First-principles data

HSE06 gives rhombohedral Al3GaO6 (R-3) a net magnetic moment μ of 0.0 Bohr magnetons per atom.
r2SCAN+U gives CuZn3B6O13 (Cm) (remark: the magnetic order is undecided) a net magnetic moment μ of 0.0 Bohr magnetons per atom.
r²SCAN predicts that Ag2In2SF6 (Fd-3m) has a net magnetic moment μ of 0.0 Bohr magnetons per atom.
r²SCAN gives tetragonal Mo8PSi15 (P4mm) a net magnetic moment μ of 0.0 Bohr magnetons per atom.
r²SCAN gives orthorhombic Sb2Zr5 (Ibam) a net magnetic moment μ of 0.0 Bohr magnetons per atom.
r2SCAN+rVV10 predicts that Bi4Ta3IO16 (P1) has a net magnetic moment μ of 0.0 Bohr magnetons per atom.
r2SCAN+U gives tetragonal MnO10Ti4 (I41/a) a net magnetic moment μ of 0.0 Bohr magnetons per atom.
r²SCAN predicts that orthorhombic CaCo2Ru2Si4SrTb2 (P2221) (remark: 4f moments left out) has a net magnetic moment μ of 0.1 Bohr magnetons per atom.
r²SCAN gives hexagonal Hf3InNi3Pt9 (P-6m2) (remark: the magnetic order is undecided) a net magnetic moment μ of 0.1 Bohr magnetons per atom.
r²SCAN gives triclinic Mo2O11Sb2 (P-1) a net magnetic moment μ of 0.0 Bohr magnetons per atom.
r²SCAN gives rhombohedral InNi3Se2Sn (R-3m) a net magnetic moment μ of 0.0 Bohr magnetons per atom.
r2SCAN+U gives hexagonal CuO3Y (P63cm) a net magnetic moment μ of 0.0 Bohr magnetons per atom.
r²SCAN gives rhombohedral B16Bi8IrO48Sc7 (R-3) a net magnetic moment μ of 0.0 Bohr magnetons per atom.
r²SCAN predicts that La2WMoN6 (C2) has a net magnetic moment μ of 0.0 Bohr magnetons per atom.
r²SCAN gives orthorhombic Cu6O8Rb (Pmmm) (remark: the magnetic order is undecided) a net magnetic moment μ of 0.0 Bohr magnetons per atom.
r2SCAN+rVV10 predicts that orthorhombic F2O4SnTe (Pbcn) has a net magnetic moment μ of 0.0 Bohr magnetons per atom.
r²SCAN gives orthorhombic AlB5Cr4 (Amm2) a net magnetic moment μ of 0.0 Bohr magnetons per atom.
r²SCAN predicts that orthorhombic Mo2N9Ti6 (Immm) (remark: the magnetic order is undecided) has a net magnetic moment μ of 0.1 Bohr magnetons per atom.
r²SCAN predicts that BaCa2(O2)3 (C2/c) has a net magnetic moment μ of 0.0 Bohr magnetons per atom.
r²SCAN predicts that Sc2Ir3Ga (Cmmm) has a net magnetic moment μ of 0.0 Bohr magnetons per atom.
r²SCAN predicts that CaMg4ZnN4 (P63/mmc) has a net magnetic moment μ of 0.0 Bohr magnetons per atom.
r²SCAN predicts that trigonal La10O10Se4Te (P-3m1) has a net magnetic moment μ of 0.0 Bohr magnetons per atom.
r2SCAN+rVV10 predicts that beta-AgI (P63mc) has a net magnetic moment μ of 0.0 Bohr magnetons per atom.
r²SCAN gives triclinic Cd6K12Te11 (P1) a net magnetic moment μ of 0.0 Bohr magnetons per atom.